{"formula": "C11b TaNi2", "case": "(001) slab, NM calculation", "xc": "PBE", "surface energy [J/m2]": 2.40}
{"formula": "rock-salt ZrS", "sg": "Fm-3m", "case": "(100) surface", "xc": "r2SCAN+rVV10", "surface energy [J/m2]": 0.46}
{"formula": "Rh4H3", "sg": "Pm-3m", "case": "(111) surface, another cut", "xc": "r2SCAN+rVV10", "surface energy [J/m2]": 1.82}
{"formula": "Hf2Ni", "sg": "I4/mcm", "case": "(101) slab, NM calculation", "xc": "r2SCAN+rVV10", "surface energy [J/m2]": 2.29}